Task: estimate the LAK on r2SCAN geometries result for an O atom (bonded to 2 In and 2 Zn; 3.60 Å from the defect) at interstitial H (charge -1; as a hydroxyl; nearest metals Ga at 2.5 Å, In at 2.6 Å, Zn at 2.6 Å, Zn at 3.0 Å and In at 3.1 Å) in amorphous In-Ga-Zn-O (In:Ga:Zn = 3:2:1) (remark: such values missed their lab check; a learned potential made the glass; it may ionize in a larger cell; metals trap two of the electrons, and in HSE06 such forms are almost never as stable as charge +1; includes a lasting rearrangement of the glass).
Answer: NQCC C_Q for ¹⁷O -2.46 MHz

Task: estimate the PBEsol result for Co-site Al at the commensurate B20 CoSi(001)/TiN(111) heterointerface, Ti-terminated on the TiN side (one impurity atom per 1.15 nm², near-coincidence match of 6:15 surface cells, in-plane rotation 0°, misfit accommodated by straining TiN 1.5% and -2.4%) (remark: the same calculation in r2SCAN missed its lab check; an idealized interface, with no sites tried inside the TiN; the interface was relaxed in a higher electronic state; the conductor would break within itself first).
Answer: Rice-Wang change in work of separation per solute atom, solute on the CoSi fracture surface (negative if embrittling) -0.19 eV

Task: estimate the PBEsol result for Ta_3 on Si(100)-(2×1) fully terminated by H at one H per dimer atom (minimum-energy geometry found, adsorbate–surface reaction allowed) (remark: the same calculation in r2SCAN+rVV10 missed its lab check; an atom lies within the surface; includes the cost of raising sunken adatoms to the surface; it reacts with the surface, and a lower structure may well be missing).
Answer: energy released per atom when isolated adatoms aggregate into the cluster (positive if exothermic) 1.08 eV

Q: What does HSE06 give for diffusion of interstitial Pt in wurtzite BeO (path: the lowest for long-range travel within one plane, charge 0) (remark: not checked against measurements)?
A: The migration energy ΔEm is 1.13 eV.

Q: What does r2SCAN+rVV10 on r2SCAN geometries give for an extra Rh atom in amorphous Y2Si2O7 (charge -1, Fermi level at mid-gap, mean over cells' lowest sites) (remark: not checked against measurements; a learned potential made the glass)?
A: The solution energy relative to bulk Rh is 3.18 eV and the solution energy relative to a free Rh atom is -2.61 eV.

Task: estimate the PBEsol on r2SCAN geometries result for dissolved Sn in TaC (Fm-3m) (rich limits set by the pure elements or spontaneous vacancies, ignoring other compounds) (remark: the same calculation in r2SCAN missed its lab check).
Answer: Ta-rich equilibrium activation enthalpy of diffusion via V_Ta, with its most stable site as the zero of energy 8.54 eV, activation energy for C-vacancy-mediated diffusion at equilibrium under Ta-rich conditions, referenced to the most stable site 6.25 eV, activation energy for Ta-vacancy-mediated diffusion at equilibrium under C-rich conditions, referenced to the most stable site 8.11 eV and C-rich equilibrium activation enthalpy of diffusion via V_C, with its most stable site as the zero of energy 7.54 eV

Task: estimate the r2SCAN+rVV10//rev-vdW-DF2 result for the atomic-Si-covered Al/Cu-terminated η2-CuAl(001) surface (axes b < c < a) (in-plane cell area 1.23 nm²) (remark: not checked against measurements; at best metastable in rev-vdW-DF2).
Answer: ΔEf per adsorbate at 16.2 nm^-2 vs. SiH4(g) and H2(g), mean 0.10 eV and ΔEf per adsorbate at 17.0 nm^-2 vs. SiH4(g) and H2(g), mean 0.12 eV

Q: What does r2SCAN give for an O atom (bonded to 2 In and 2 Zn; 2.93 Å from the defect) at an O vacancy (charge 0; the missing O was bonded to 4 Zn; nearest metals Zn at 1.5 Å, Zn at 1.6 Å, Zn at 1.7 Å, Zn at 2.9 Å and Zn at 3.2 Å) in amorphous In-Ga-Zn oxide (In:Ga:Zn = 5:1:6) (remark: such values missed their lab check; a learned potential made the glass)?
A: The NQCC C_Q for ¹⁷O is -1.74 MHz and the electric field gradient asymmetry parameter is 0.76.

Task: estimate the HSE06 on r2SCAN geometries result for an O atom (of a hydroxyl; neighbours Zn at 1.93 Å (which has 4 O), Zn at 1.97 Å (4 O); H at 0.982 Å; 0.98 Å from the defect) at interstitial H (charge +1; as a hydroxyl; nearest metals Zn at 2.4 Å, Zn at 2.6 Å, Zn at 2.6 Å, Zn at 2.8 Å and Zn at 2.9 Å) in amorphous In-Zn-O with In:Zn = 1:5 (remark: such values missed their lab check; a learned potential made the glass; includes a lasting rearrangement of the glass; the sign means little, as η is near 1).
Answer: NQCC C_Q for ¹⁷O 5.86 MHz and electric field gradient asymmetry parameter 0.88

Task: estimate the r2SCAN molecular dynamics result for the recoil ejection of Cl from the surface of (-111) facet of monoclinic HfO2 with an added HCl loading of 0.8 per nm² on the formerly bare surface (outward normal impulse on an outermost chlorine atom bound to the surface via 3 hafnium neighbors, recoil energy 6.194 eV, one trajectory in a 1.31 nm² simulation cell at 0 K).
Answer: kinetic energy of the chlorine atom's motion normal to the surface at 8.8 fs into the trajectory 5.64 eV, kinetic energy of the chlorine atom's motion normal to the surface at 19.3 fs into the trajectory 4.68 eV, kinetic energy of the chlorine atom's motion normal to the surface at 29.8 fs into the trajectory 3.94 eV, kinetic energy of the chlorine atom's motion normal to the surface at 40.3 fs into the trajectory 3.41 eV and kinetic energy of the chlorine atom's motion normal to the surface at 52.3 fs into the trajectory 2.99 eV

Q: What does optB86b-vdW on r2SCAN geometries give for vacancy-assisted Re migration in RuTi (Pm-3m, #221) (on the Ti sublattice, in a pair with one Ti vacancy) (remark: not checked against measurements; may not be converged with the cell's size)?
A: The solute–vacancy binding energy (positive = attractive) is 0.18 eV.

Task: estimate the RPBE result for diffusion of C along the Ir(111)–TaN(0001) coincidence boundary, with N-terminated WC-type TaN (16:13 lattice match, 13.9° rotation, strains of 2.7% and 2.7% in TaN) (remark: the same calculation in r2SCAN missed its lab check; an idealized interface).
Answer: ΔE_sub of C relative to the most stable C state there 0.00 eV and energy of interstitial C above the most favourable C configuration there 0.48 eV

Task: estimate the r2SCAN+rVV10 result for the band of the Si-N stretch of NH bonded to C and Si (mixed with the rock of SiH2 bonded to N and O; one mode per cell) at the reacting site before the step O-SiH2(NHtBu)* + H2O → O-SiH2(OH)* + tBuNH2 (earlier: SiH2(NHtBu)2 binds at O-H and loses NHtBu as tBuNH2) on a-InGaZnO4 with 6.9 surface OH sites per nm² (in-plane cell area of 1.2 nm²) (remark: one small patch, and a learned potential made the glass).
Answer: average length of the stretching bonds 1.742 Å, Cartesian spring constant between the bonded atoms along the internuclear axis 18.2 eV/Å² and participation of the named motion in the band 20 %

Task: estimate the r2SCAN result for Si migration by the vacancy mechanism in Ta2AlC (P63/mmc) (on Al's site, paired with a vacancy of Al) (remark: not checked against measurements).
Answer: solute–vacancy binding energy (positive = attractive) 0.24 eV

Task: estimate the r2SCAN result for interstitial H in amorphous In-Ta oxide (In:Ta = 5:1) (charge -1, with H bonded to In at 1.75 Å, In at 2.21 Å, and 2.23 Å from the nearest O) (remark: a learned potential made the glass; this method's wavenumbers just missed their lab check).
Answer: highest harmonic wavenumber of H 1734 cm⁻¹ and Bader charge on H -0.37 e

Q: What does PBEsol give for the band of the antisymmetric N-H stretch of hydrogen-bonded NH2 bonded to Si (4 modes per cell) at the reacting site before the step N-H* + Hf(NMe2)4 → N-Hf(NMe2)3* + HNMe2 on β-Si3N4(10-10) with NH2 and NH coverages of 4.5 and 4.5 nm⁻² (in-plane cell area of 1.3 nm²) (remark: not checked against measurements; rough, from few k-points)?
A: The absolute IR intensity A per cell (E ∥ surface, both directions summed) is 130 km/mol.

Q: What does B3LYP-D4/C-PCM give for the intermediate in the aqueous cleavage of the Si-Ge bond of SiH2(OH)-GeH3 (a cluster model of SiGe) by water (helped by H3PO4) (3 further explicit waters, etchant at 1 mol/L, direct path with no adduct; at this point: with the bond broken and a new group on the center)?
A: The Si(central)–Ge(leaving) bond length is 4.579 Å.

Task: estimate the PBE0-D3(BJ)//ωB97X-D3(BJ) result for the product complex of the gas-phase ligand exchange Sc(N(CH3)2)3 + AlCl3 → Sc(N(CH3)2)2Cl + Al(N(CH3)2)Cl2 (in the singlet electronic state) (remark: not checked against measurements).
Answer: ΔH(298 K) relative to separated reactants -349.9 kJ/mol

Task: estimate the HSE06 result for diffusion of interstitial Pt in fluorite CaF2 (path: the lowest for long-range travel, charge 0) (remark: not checked against measurements).
Answer: migration energy ΔEm 0.80 eV

Task: estimate the PBEsol result for the band of the bend of OH bonded to Si (mixed with the Si-O stretch of OH bonded to Si; motion of the slab's own bonds; the lower in wavenumber of 2 such; 3 modes per cell) at the reacting site after the step Zn-O-H* + HfCl4 → Zn-O-HfCl3* + HCl (earlier: ZnMe2 binds at O-H and loses Me as CH4, then H2O replaces the grafted group's Me with OH, releasing CH4) on α-cristobalite SiO2(101) surface with 4.9 single silanol groups per nm² (in-plane cell area of 1.6 nm²) (remark: not checked against measurements; the product may have lower forms; rough, from few k-points).
Answer: absolute IR intensity A per cell (E ∥ surface, both directions summed) 210 km/mol

Task: estimate the r2SCAN+rVV10//rev-vdW-DF2 result for SiH3SiH2 on Ru(10-15) with 2.4 Me-amd nm⁻² preadsorbed (1.69 nm² cell, Me-amd: N,N'-dimethylacetamidinate) (remark: the same calculation in rev-vdW-DF2 missed its lab check on clean surfaces; an adsorbate has partly split; an adsorbed state may be short-lived).
Answer: reaction energy of formation from gaseous SiH4 and gaseous H2 -4.47 eV

Q: What does r2SCAN+rVV10 give for a single Cl atom adsorbed on clean TiC(100)?
A: The shortest distance to an Ti atom at the most stable adsorption site is 2.31 Å, the vertical adatom height in the most favourable adsorption site, referenced to the clean surface's outermost atom is 2.47 Å, the net atomic charge from Bader analysis at the most stable site is -0.64 e and the absolute Hirshfeld spin moment of the adatom at its most stable site is 0.00 μB.

Task: estimate the rev-vdW-DF2//r2SCAN+rVV10 result for the etch step *TaOCl + *Cl → TaOCl2(g) (the Ta is an adatom, and takes Cl from the terrace) on Ta(110) with a terrace Cl coverage of 4.9 nm⁻² (surface area of 1.23 nm² per cell) (remark: not checked against measurements).
Answer: reaction energy to the adsorbed products, before desorption 0.43 eV

Q: What does HSE06-D3(BJ)//r2SCAN+rVV10 give for the reaction SnCl4(g) + H* → SnCl3* + HCl(g) (exchange with a surface group; the two bonds swap partners) at a surface Sn atom next to Ge on H-covered Ge(001)-2×1 (A = 2.56 nm² per surface cell) (remark: not checked against measurements)?
A: The barrier height referenced to the adsorbed state is 1.21 eV, the relative energy of the transition state (zero = separated reactants) is 0.58 eV, the reverse barrier height with respect to the products in their adsorbed state is 1.73 eV and the overall kinetic barrier for reaction and desorption (largest cumulative climb between any state and a later one) is 1.21 eV.

Task: estimate the HISS result for O vacancy with added S near the amorphous HfO2/amorphous In2O3 interface (z = 0.0 Å into amorphous HfO2, with z = 0 at interface 1) (remark: one site in one model; shallow levels aren't counted; the defect moves or rebonds away from this site; includes a wider rearrangement of the stack; a more oxidized form may be more stable; its depth differs with its charge).
Answer: stable charge state q at EF = EV (amorphous In2O3) 6 e and stable charge state with the Fermi level at the conduction band minimum of a-In2O3 0.00 e

Q: What does PBEsol give for an individual Ag adatom on Cu(111) at +1.5% (tensile) in-plane biaxial strain (remark: the same calculation in r2SCAN+rVV10 missed its lab check on metal adatoms)?
A: The adsorption energy relative to the free atom (negative = bound) is -2.632 eV.

Q: What does r2SCAN give for Ni replacing Zr in monoclinic ZrO2 (spin-polarized, total moment 2 μB at charge state +2 and 1 μB at charge state +1, not the lowest-energy structure but a metastable one at charge state +1) (remark: the same atoms are lower as another defect; one charge would lose its carrier to a band)?
A: The mass-weighted displacement ΔQ between charge states +2 and +1 is 1.96 amu^½ Å and the peak atomic displacement for the +2/+1 charge-state pair is 0.14 Å.

Task: estimate the r2SCAN+rVV10//rev-vdW-DF2 result for the reaction MoOF4(g) + 3/16 chd(g) → Mo(s) + 1/8 CF4(g) + CF2O(g) + 3/2 HF(g) (chd: 1,3-cyclohexadiene) (remark: this method missed its lab check, putting depositions too far uphill).
Answer: electronic contribution to the reaction energy 3.18 eV, reaction free energy at 200 °C with each gas at 1 bar 2.21 eV, reaction free energy at 300 °C with each gas at 1 bar 2.02 eV and reaction free energy at 400 °C with each gas at 1 bar 1.83 eV

Q: What does B3LYP-D4/C-PCM give for TS2 of Si-O bond cleavage in the SiO2 model cluster SiF3-OSiH3 under aqueous acid hydrolysis with H3O⁺ (no further explicit waters, etchant at 1 mol/L, associative path; at this point: Si-O breaks and H transfer)?
A: The Si(central)–O(leaving) bond length is 2.613 Å and the imag. freq. (abs. value) is 134 cm⁻¹.

Task: estimate the optB88-vdW//rev-vdW-DF2 result for NbF5(ads) → NbF4(ads) + F(ads) on NbSi2(10-12) (Si termination, I precoverage 5.2 nm⁻²) (in-plane cell area 1.53 nm²) (remark: the same calculation in rev-vdW-DF2 missed its lab check on clean surfaces' barriers; any barrier to entering the layer is left out; the saddle is mainly another motion than the bond's breaking).
Answer: transition-state energy relative to the gas-phase reactant -0.31 eV

Task: estimate the r2SCAN result for a Zn atom (neighbours O at 1.92, 1.94, 1.98 and 2.21 Å; nearest metal Zn at 2.82 Å; 5.4 Å from the defect) at an O vacancy holding one H (charge 0; as H on metal; the missing O was bonded to 4 Zn; nearest metals Zn at 1.9 Å, Zn at 2.0 Å, Zn at 2.1 Å, Zn at 2.4 Å and Zn at 3.6 Å) in amorphous Ga-Zn-O with Ga:Zn = 1:5 (remark: a learned potential made the glass; this form is never the stable one in HSE06).
Answer: site-projected s spin magnetisation (PAW sphere) 0.003 electrons, atomic p spin population (PAW sphere) 0.002 electrons and d component of the site-projected spin magnetisation (PAW sphere) 0.001 electrons

Task: estimate the harmonic transition-state theory on RPBE//rev-vdW-DF2 result for the reaction Ir(EtCp)(cod)* → Ir(cod)* + (EtCp)* on Ir(111) precovered with 3.7 CO per nm² (1.61 nm² cell, cod: 1,5-cyclooctadiene) (remark: the barrier may be too high, as the path starts above the reactants' lowest state; DFT didn't follow the whole path; may be too fast, as any rise to the separated fragments isn't counted; the reactant is unbound in this method, so this means little).
Answer: log10 of the forward rate constant in s⁻¹ at 200 °C -3.0, log10 of the forward rate constant in s⁻¹ at 300 °C -0.2 and log10 of the forward rate constant in s⁻¹ at 400 °C 1.8